Simulation summary

Ta2WMoCo8 (space group P3m1) was studied in EAM (force field), where its elastic constant C44 equals 51.61 GPa, its νH equals 0.347, its longitudinal sound velocity vl (polycrystalline) equals 4.848 km/s, its shear sound speed (polycrystalline) equals 2.345 km/s and its elastic Debye temperature θD equals 334.2 K.

KNaLiCu3P2 (space group R3m) was studied in PET-MAD-S 1.6+D3(BJ) (machine-learned potential), where its elastic constant C44 equals 36.42 GPa, its νH equals 0.273, its longitudinal sound velocity vl (polycrystalline) equals 4.554 km/s, its shear sound speed (polycrystalline) equals 2.544 km/s and its elastic Debye temperature θD equals 322.3 K.

Zn2GeSiP4 (space group I-4) was studied in SevenNet-0 (machine-learned potential), where its elastic constant C44 equals 29.00 GPa, its νH equals 0.354, its longitudinal sound velocity vl (polycrystalline) equals 5.224 km/s, its shear sound speed (polycrystalline) equals 2.484 km/s and its elastic Debye temperature θD equals 306.8 K.

Within SevenNet-0 (machine-learned potential), Ce3ZnN (space group P4/mmm) (lattice parameters set to La3ZnN values) is found to have an elastic constant C44 of 23.50 GPa, a νH of 0.271, a longitudinal sound velocity vl (polycrystalline) of 2.681 km/s, a shear sound speed (polycrystalline) of 1.502 km/s and an elastic Debye temperature θD of 169.7 K.

Within PET-OMat-S (machine-learned potential), PbGeSi4N8 (space group I-4) is found to have an elastic constant C44 of 142.9 GPa, a νH of 0.271, a longitudinal sound velocity vl (polycrystalline) of 8.105 km/s, a shear sound speed (polycrystalline) of 4.545 km/s and an elastic Debye temperature θD of 672.5 K.

Sc2NbB6 (space group P6/mmm) was studied in PET-OMAD-S (machine-learned potential), where its elastic constant C44 equals 208.2 GPa, its νH equals 0.124, its longitudinal sound velocity vl (polycrystalline) equals 9.864 km/s, its shear sound speed (polycrystalline) equals 6.463 km/s and its elastic Debye temperature θD equals 997.8 K.

SnTe3 (space group P4/nmm) was studied in PET-OMat-S (machine-learned potential), where its elastic constant C44 equals 5.20 GPa and its νH equals 0.375.

Within PET-OMat-S (machine-learned potential), Cu4In3Sn3 (space group P3m1) is found to have an elastic constant C44 of 26.62 GPa, a νH of 0.355, a longitudinal sound velocity vl (polycrystalline) of 3.506 km/s, a shear sound speed (polycrystalline) of 1.661 km/s and an elastic Debye temperature θD of 201.9 K.